{"compound": "Hf3ZrIn3", "space_group": "P6_3/m, No. 176", "system": "(0001)-oriented surface, 7.5 Å slab", "method": "DFT-r2SCAN", "E_surf [J/m2]": 1.35}